crystal  symmetry  system  functional  remark  result
CaCu3Ir4O12  Im-3, No. 204  neutral Cu vacancy defect (v_Cu), copper-rich environment  r2SCAN  -  formation energy 1.97 eV
CrN  Immm, No. 71  (101)-oriented surface, N termination above Cr, from the bulk band edges  HSE06  -  ionization energy 6.56 eV
thortveitite-type Zn2V2O7  -  (021)-oriented surface, O termination above O, from the bulk band edges  r2SCAN  -  ionization energy 8.00 eV
CaSeO4  I41/a  Er on Ca's site, in equilibrium with the phases into which the crystal would decompose  r2SCAN with HSE06 band edges  further charges may be stable  formation energy with Fermi level in mid gap 0.51 eV
CuHg2GaS4  I-4, No. 82  (102)-oriented surface, S termination above CuHg2GaS2, from the bulk band edges  HSE06  -  electron affinity 4.99 eV
Ca3Al2As4  C2/c, No. 15  native As interstitial (As_i), in the growth environment that most promotes this defect  r2SCAN with HSE06 band edges  -  formation energy with Fermi level at valence band top (charge +1) 1.16 eV; formation energy with Fermi level at valence band top (charge 0) 1.43 eV; formation energy with Fermi level at valence band top (charge -1) 1.85 eV
LaSbO4  P21/c, No. 14  Si replacing Sb (Si_Sb), in the growth environment that most promotes this defect  r2SCAN with HSE06 band edges  further charges may be stable  formation energy with Fermi level in mid gap 1.76 eV
wurtzite InSb  -  neutral In vacancy defect (v_In), indium-rich environment  r2SCAN+rVV10  -  unrelaxed formation energy 3.07 eV